Computed values

Task: estimate the TPSS result for HfW₄VN₆ (space group P3m1) (remark: not the ground state; doubtful).
Answer: electronic density of states near the Fermi level (within about 0.4 eV) 0.593 states/eV per atom

Task: estimate the DFT-HSE06 result for Sc3Ru2Tl (space group P4/mmm).
Answer: electronic density of states near the Fermi level (within about 0.4 eV) 0.345 states/eV per atom

Task: estimate the DFT-r2SCAN result for Mg₂CdSc₆Zn₃ (space group Cmmm).
Answer: electronic density of states near the Fermi level (within about 0.4 eV) 0.809 states/eV per atom, highest phonon frequency at q = 0 for the cell used in the calculation 267.4 cm-1 and mixing enthalpy with respect to P4/mmm MgSc₂Zn and P4/mmm CdSc₂Zn -2.837 meV per atom

Task: estimate the r²SCAN+rVV10 result for V₃SnC₂ (space group P6₃/mmc).
Answer: electronic density of states near the Fermi level (within about 0.4 eV) 0.795 states/eV per atom

Q: What does HISS give for MgCdSc₈Zr₂ (space group I4/mmm) (+1.6% biaxial strain in the (110) plane, other dimensions held)?
A: The electronic density of states near the Fermi level (within about 0.4 eV) is 0.984 states/eV per atom, the E(ε) − E(0) is 6.124 meV per atom and the direction-averaged in-plane stress σip (positive for tension) is 2.457 GPa.

Task: estimate the r²SCAN+SOC result for Al₃SnCu₂ (space group Fmm2).
Answer: electronic density of states near the Fermi level (within about 0.4 eV) 0.260 states/eV per atom and mixing enthalpy with respect to I4/mcm Al₂Cu and I4/mcm Sn₂Cu 50.57 meV per atom

Q: What does r²SCAN+D3(BJ) give for MgAgSe2O6 (space group C2/m)?
A: The electronic density of states near the Fermi level (within about 0.4 eV) is 0.212 states/eV per atom.

Task: estimate the DFT-r2SCAN result for Ni₉GaGe₂ (space group P3̄m1).
Answer: electronic density of states near the Fermi level (within about 0.4 eV) 0.616 states/eV per atom, degree of spin polarisation around EF -33.11 %, highest phonon frequency at q = 0 for the cell used in the calculation 297.9 cm-1, maximum site-projected spin moment 0.198 μ_B and mixing enthalpy with respect to Pm3̄m Ni₃Ge and Pm3̄m Ni₃Ga -0.745 meV per atom

Q: What does DFT-r2SCAN give for Ag₂CuAuGa₈ (space group I4/mmm)?
A: The electronic density of states near the Fermi level (within about 0.4 eV) is 0.291 states/eV per atom and the mixing enthalpy with respect to P4/mmm AgCuGa₄ and P4/mmm AgAuGa₄ is 1.368 meV per atom.

Q: What does DFT (LDA) give for CrAgSe₄ (space group P2/m)?
A: The electronic density of states near the Fermi level (within about 0.4 eV) is 0.395 states/eV per atom and the maximum site-projected spin moment is 2.630 μ_B.

Task: estimate the r²SCAN+SOC result for V₃Zn₆Al₂Ga (space group C2/m) (-2.25% biaxial strain in the (001) plane).
Answer: electronic density of states near the Fermi level (within about 0.4 eV) 0.315 states/eV per atom, E(ε) − E(0) 13.71 meV per atom and direction-averaged in-plane stress σip (positive for tension) -7.538 GPa

Task: estimate the rev-vdW-DF2 result for Pt₆SnPb₅ (space group R32) (-2.25% biaxial strain in the (0001) plane).
Answer: electronic density of states near the Fermi level (within about 0.4 eV) 0.475 states/eV per atom, E(ε) − E(0) 12.09 meV per atom and direction-averaged in-plane stress σip (positive for tension) -3.934 GPa

Task: estimate the DFT (LDA) result for Ta4Nb3 (space group P6/mmm).
Answer: electronic density of states near the Fermi level (within about 0.4 eV) 0.958 states/eV per atom

Q: What does DFT-PBEsol give for Pd₃Al₂GaO₆ (space group C2/m)?
A: The electronic density of states near the Fermi level (within about 0.4 eV) is 0.165 states/eV per atom, the Voigt–Reuss–Hill shear modulus is 91.61 GPa, the VRH Young's modulus is 238.2 GPa, the highest phonon frequency at q = 0 for the cell used in the calculation is 739.5 cm-1, the mixing enthalpy with respect to R3̄m PdGaO₂ and R3̄m PdAlO₂ is 4.380 meV per atom and the VRH Poisson's ratio is 0.300.

Task: estimate the DFT (LDA) result for V₃CN₂ (space group Ima2).
Answer: electronic density of states near the Fermi level (within about 0.4 eV) 0.331 states/eV per atom

Task: estimate the vdW-DF2 result for Zr₃PdZn₂ (space group P4/mmm).
Answer: electronic density of states near the Fermi level (within about 0.4 eV) 0.870 states/eV per atom

Q: What does DFT-PBEsol give for V₄Fe₃W (space group Im3̄m)?
A: The electronic density of states near the Fermi level (within about 0.4 eV) is 1.135 states/eV per atom, the degree of spin polarisation around EF is 34.77 %, the Voigt–Reuss–Hill shear modulus is 95.80 GPa, the VRH Young's modulus is 252.9 GPa, the highest phonon frequency at q = 0 for the cell used in the calculation is 328.6 cm-1 and the maximum site-projected spin moment is 0.828 μ_B.

Task: estimate the rev-vdW-DF2 result for B₅N₂SbPAs (space group Cm).
Answer: electronic density of states near the Fermi level (within about 0.4 eV) 0.059 states/eV per atom

Q: What does DFT-PBEsol give for LiZn₂GaAl (space group F222)?
A: The electronic density of states near the Fermi level (within about 0.4 eV) is 0.366 states/eV per atom and the highest phonon frequency at q = 0 for the cell used in the calculation is 314.4 cm-1.

Task: estimate the DFT-r2SCAN result for NbTaV (space group Imma).
Answer: electronic density of states near the Fermi level (within about 0.4 eV) 1.182 states/eV per atom, highest phonon frequency at q = 0 for the cell used in the calculation 329.6 cm-1 and mixing enthalpy with respect to Fd3̄m NbV₂ and Fd3̄m NbTa₂ 8.714 meV per atom

Q: What does DFT-HSE06 give for ZnAu (space group R-3m) (1 + 1 superlattice)?
A: The electronic density of states near the Fermi level (within about 0.4 eV) is 0.251 states/eV per atom.

Task: estimate the LDA (VWN) result for VSe (vanadium monoselenide) (space group Pnma).
Answer: electronic density of states near the Fermi level (within about 0.4 eV) 0.855 states/eV per atom

Task: estimate the r²SCAN+SOC result for Sn₂Pb₃Si₃ (space group Amm2).
Answer: electronic density of states near the Fermi level (within about 0.4 eV) 0.164 states/eV per atom

Q: What does HSEsol give for Cs₂BiSbN₂ (space group Cm)?
A: The electronic density of states near the Fermi level (within about 0.4 eV) is 0.464 states/eV per atom and the mixing enthalpy with respect to C2/m CsBiN and C2/m CsSbN is -0.587 meV per atom.